DFT results

According to HSE06 hybrid DFT, the (112̄0) surface of WC-type ruthenium monoboride (film thickness 5.7 Å) has an electronic density of states near the Fermi level (within about 0.2 eV) of 0.298 states/eV per atom.
According to HSE06 hybrid DFT, a Ti atom occupying a Sc lattice site (TiSc) (6-fold site) in Al₂InSc₅ [I4/mcm, No. 140] (substituted fraction x = 1/20) has a ΔE_sub of 0.61 eV.
At the r2SCAN meta-GGA level, the (110) surface of Cu₂GaMn [Fm3̄m, No. 225] (film thickness 8.3 Å) (remark: doubtful: it includes the strain energy of another functional's geometry) shows an E_surf of 1.32 J/m².
At the r2SCAN+SOC level, a neutral missing Pt atom (VPt) (site 2 of 3) in Ge₄IrPt₃ [Pm, No. 6] (32-atom supercell, elemental reference states) (remark: doubtful: it includes the strain energy of another functional's geometry) shows an E_form of 1.32 eV.